Calculated properties

compound  space group  functional  result
LaSiP3  P2_1/c, #14  r2SCAN  P–P nearest-neighbor distance 2.19 Å; first-neighbor distance r(Si–P) 2.19 Å; first-neighbor distance r(La–P) 3.01 Å
RbPaI6  C2/m  r2SCAN+rVV10  first-neighbor distance r(Pa–I) 2.93 Å; first-neighbor distance r(Rb–I) 3.69 Å
CoSc7Br12  R-3  r2SCAN+rVV10  first-neighbor distance r(Co–Sc) 2.39 Å; first-neighbor distance r(Sc–Br) 2.66 Å
GeSb3  R-3m  r2SCAN+rVV10  first-neighbor distance r(Ge–Sb) 2.74 Å